First-principles data

compound  space group  functional  V/N [Å3/atom]
Na2CmF6  P-3, #147  DFT (r2SCAN)  12.4